| compound | space group | functional | remark | net spin moment [μB per atom] |
|---|---|---|---|---|
| Ni₂Al | Cmmm | DFT-r2SCAN | - | 0.00 |
| HfNb₄Be₂P | I4/mcm | DFT-r2SCAN | - | 0.00 |
| Mn2FeTaO6 | R3 | r2SCAN+U | - | 0.00 |
| RbCdGeAs₂ | P-1 | r2SCAN+rVV10 | - | 0.00 |
| Y2Mn3Ru | P63/mmc | DFT-r2SCAN | - | 0.00 |
| ReTe₂Cl₁₂ | P-1 | r2SCAN+rVV10 | - | 0.00 |
| HfRhBi | F-43m | DFT-r2SCAN | - | 0.00 |
| CdPbPo₂ | P-42₁m | r2SCAN+rVV10 | - | 0.00 |
| PrRuSi | P4/nmm | DFT-PBE | 4f moments left out | 0.00 |
| HgHI | P4/nmm | r2SCAN+D4 | - | 0.00 |
| SrAu5 | P6/mmm | DFT-r2SCAN | - | 0.00 |
| ZrBrCl | Pnma | DFT-PBE | - | 0.00 |